RbLi2Be2F7 [No. 14] was studied in DFT-r2SCAN, where its electron occupation of the 4p subshell per rubidium atom equals 6.0, its Rb 4p-band center vs. VBM (occupied states) equals -6.33 eV, its electron occupation of the 2p subshell per fluorine atom equals 5.7 and its F 2p-band center vs. VBM (occupied states) equals -1.38 eV.
Ta5Si3B [No. 193] was studied in DFT-r2SCAN, where its electric field gradient Vzz at Si equals 3.68 ×10²¹ V/m², its η of the EFG at Si equals 0.73, its electric field gradient Vzz at B equals 0.68 ×10²¹ V/m², its η of the EFG at B equals 0.00, its size of the B NMR quadrupolar coupling CQ equals 0.671 MHz and its max. NQR freq. (B) equals 0.336 MHz.
Within DFT-r2SCAN, Ba5PdAu2N [No. 36] is found to have a shortest Ba–N distance of 2.41 angstrom, a shortest Ba–Pd distance of 3.16 angstrom and a shortest Ba–Au distance of 3.27 angstrom.
Ca3Zn2Sn4 [No. 12] was studied in DFT-r2SCAN, where its shortest Zn–Sn distance equals 2.72 angstrom, its shortest Ca–Zn distance equals 3.16 angstrom and its shortest Ca–Sn distance equals 3.22 angstrom.